First-principles data

- Co1 O6 Y3 [Cmc2$_1$]: r²SCAN maximum longitudinal piezoelectric strain coefficient 2.8 pC/N, maximum longitudinal piezoelectric stress coefficient 0.27 C m⁻², maximum effective transverse piezoelectric coefficient e$_{31}$,f 0.46 C m⁻², piezoelectric d coefficient for hydrostatic loading 1.9 pC/N, minimum principal piezoelectric strain coefficient for a field along the polar axis -0.6 pC/N, max. piezoelectric shear coefficient d$_{shear}$ 7.5 pC/N
- Mg3MnSe4 [P-43m]: r²SCAN+rVV10 maximum longitudinal piezoelectric strain coefficient 5.2 pC/N, maximum longitudinal piezoelectric stress coefficient 0.25 C m⁻², maximum effective transverse piezoelectric coefficient e$_{31}$,f 0.23 C m⁻², piezoelectric d coefficient for hydrostatic loading 0.0 pC/N, max. piezoelectric shear coefficient d$_{shear}$ 9.1 pC/N
- MgMnTe2 [P-4m2]: r²SCAN maximum longitudinal piezoelectric strain coefficient 2.5 pC/N, maximum longitudinal piezoelectric stress coefficient 0.09 C m⁻², maximum effective transverse piezoelectric coefficient e$_{31}$,f 0.09 C m⁻², piezoelectric d coefficient for hydrostatic loading 0.0 pC/N, max. piezoelectric shear coefficient d$_{shear}$ 4.9 pC/N
- fresnoite-type Ba$_2$VSi$_2$O$_8$: r²SCAN+U maximum longitudinal piezoelectric strain coefficient 10.4 pC/N, maximum longitudinal piezoelectric stress coefficient 0.82 C m⁻², maximum effective transverse piezoelectric coefficient e$_{31}$,f 0.54 C m⁻², piezoelectric d coefficient for hydrostatic loading 6.1 pC/N, minimum principal piezoelectric strain coefficient for a field along the polar axis -0.8 pC/N, max. piezoelectric shear coefficient d$_{shear}$ 22.5 pC/N